Compound & Symmetry & Case & Functional & Remark & Specific surface energy [J m-2] \\
\hline
(100)-oriented C1 Cr1 Ge1 Mn2 surface & I4/mcm & 10.4 Å film & vdW-DF & doubtful: it includes the strain energy of another functional's geometry & 1.73 \\
MgZrTiO5 & C2/m & (100) surface, 10.0 Å film & WC & doubtful: it includes the strain energy of another functional's geometry & 1.31 \\
(100)-oriented Fe1 Ir1 La1 Si2 surface & I-4m2 & 10.2 Å film & r2SCAN & doubtful & 1.63 \\
PdS & P42/mmc & (101) surface, 15.1 Å film & r2SCAN+rVV10 & - & 0.92 \\
(100)-oriented Lu1 Pb2 surface & I4/mmm & 9.6 Å film & SevenNet-0 (machine-learned potential) & - & 0.44 \\
ScAuGa & P63/mmc & (11-20) surface, 8.8 Å film & PET-OMat-S (machine-learned potential) & - & 1.35 \\
(110)-oriented Au1 La3 Zn2 surface & P4/mmm & 10.5 Å film & r2SCAN & - & 0.84 \\
(100)-oriented Nb1 Sb1 Si1 surface & P4/nmm & 9.1 Å film & LDA & doubtful: it includes the strain energy of another functional's geometry & 1.93 \\
(11-20)-oriented Ca1 In2 La1 Rh4 surface & P-6m2 & 11.3 Å film & BEEF-vdW & doubtful: it includes the strain energy of another functional's geometry & 1.03 \\
NbRuCu & I4mm & (110) surface, 11.4 Å film & BEEF-vdW & doubtful: it includes the strain energy of another functional's geometry & 1.99 \\
(110)-oriented Ru2 Ti3 W1 surface & P4/mmm & 4.3 Å film & HSE06 & doubtful: it includes the strain energy of another functional's geometry & 2.66 \\
(110)-oriented Al5 Ni4 Ta1 surface & P4/mmm & 6.0 Å film & PET-OMat-S (machine-learned potential) & - & 1.69 \\
(110)-oriented Co1 Mo1 Ti1 V1 surface & F-43m & 6.3 Å film & r2SCAN & - & 2.80 \\
ZrAu2 & I4/mmm & (100) surface, 7.1 Å film & LDA & - & 2.48 \\
SrCuGe & P213 & (001) surface, 6.5 Å film & r2SCAN & doubtful: it includes the strain energy of another functional's geometry & 0.84 \\
(010)-oriented brannerite UTi2O6 surface & - & 7.5 Å film & PBEsol & - & 0.91 \\